Simulation summary

DFT-HSE06 run on Al on Ga's site with added H near the interface of amorphous Al2O3 on β-Ga2O3(-201), 2.3 Å into the β-Ga2O3 from interface 1 (remark: one site in one model; its depth differs with its charge; not checked against measurements) finished: binding energy (positive if bound) relative to a free H atom (Fermi level at the VBM of β-Ga2O3) = 5.36 eV, binding energy (positive if bound) relative to a free H atom (Fermi level at mid-gap of β-Ga2O3) = 3.26 eV, binding energy (positive if bound) relative to a free H atom (Fermi level at the CBM of β-Ga2O3) = 1.16 eV
DFT-r2SCAN run on substitutional carbon (C_O) with additional hydrogen near the a-Al₂O₃/a-InGa₃Zn₂O₈ heterointerface, in the amorphous InGa₃Zn₂O₈, 1.0 Å away from interface 1 (remark: one site in one model; includes a wider rearrangement of the stack; an unsure charge correction; the passivant doesn't stay bonded at the defect; its depth differs with its charge; not checked against measurements) finished: binding energy of H relative to a free H atom (positive if bound), charge state +6 before and after binding = 1.11 eV, binding energy of H relative to a free H atom (positive if bound), Fermi level at the VBM of amorphous InGa₃Zn₂O₈ = 4.74 eV, dissociation energy for release of a free H atom, E_F at midgap of a-InGa₃Zn₂O₈ = 3.89 eV, hydrogen binding energy (positive when bound, relative to the free atom) for E_F at the bottom of the conduction band of amorphous InGa₃Zn₂O₈ = 3.03 eV